Calculated properties

Formula, Symmetry, Case, observed, Theory, Remark, Result
RhCu3 intermetallic, Cmmm, -, -, rSCAN, -, density of electronic states g(E) within roughly 0.2 eV on either side of the Fermi level 0.684 states/eV per atom; mean Fermi speed 4.047 10⁵ m/s
calcium strontium arsenide (CaSr2As2), P-3m1, -, -, r²SCAN, -, density 3.897 g/cm^3; average nearest-neighbor distance 3.104 Å; lattice constant a 5.163 Å; cell length c 6.741 Å; mean Sr-site bond distance (CN = 4) 3.104 Å
Rh10SnPb intermetallic, C2/m, [100] axis strained uniaxially by -1%, -, GGA-PBEsol, -, lowest zone-center optical phonon frequency (negative if imaginary) 72.72 cm⁻¹
InGa4P5, R3m, +1% uniaxial strain along [0001], -, r²SCAN, -, average transverse strain -0.187 %
Nb4PdAg, Cmmm, -, -, HSE, -, density of electronic states g(E) within roughly 0.2 eV on either side of the Fermi level 0.483 states/eV per atom
Ba2FHI2, P-4m2, "+1.6% [110] uniaxial strain, lateral dimensions fixed", -, DD-r2SCANH, -, theoretical band gap E_g 5.67 eV
MgPbHg2S4, Cm, on the lattice of MgCdHg2S4, -, SevenNet-l3i5 (machine-learned potential), without LO-TO splitting, highest-frequency Γ mode without LO–TO splitting 379 cm⁻¹
W2Mo2Ir3Pt intermetallic, Cmm2, -, -, GGA-PBEsol, -, cell volume per atom 14.7 Å3/atom
zinc-blende cadmium monosulfide, F-43m, -, "CdS (wurtzite, P63mc): bulk modulus 62 GPa (298 K)", r²SCAN, -, bulk modulus B 61 GPa
FeNiSb, P-62m, -, -, GGA-PBEsol, not the ground state, density of electronic states g(E) within roughly 0.4 eV on either side of the Fermi level 0.911 states/eV per atom; spin polarisation in the vicinity of the Fermi level -52.90 %; Hill-averaged shear modulus G_H 30.09 GPa; VRH-averaged elastic modulus E 84.27 GPa; c11 192.9 GPa; c12 131.9 GPa
thallium indium sulfide, R3m, -, -, PET-OMAD-S (machine-learned potential), -, c44 20.84 GPa; Hill-averaged Poisson ratio 0.307; longitudinal wave velocity of the polycrystalline aggregate 3.460 km s⁻¹; S-wave velocity of the polycrystalline material 1.827 km s⁻¹; Debye temperature from elastic constants 212.5 K
tin aluminum tantalum oxide (Sn2AlTaO6), R-3, -, -, rMS-RPBEl, -, theoretical lowest direct bandgap 2.018 eV